r2SCAN predicts that Nb on a lattice site in rhombohedral Bi (1 in every 32 substituted) has an average distance from the impurity site to the 6 nearest atoms of 3.000 Å and a volume change per atom of -3.956 %.

HSE06 predicts that BaIrPdIn2 in P4/nmm has a calculated band gap E_g of 0.00 eV.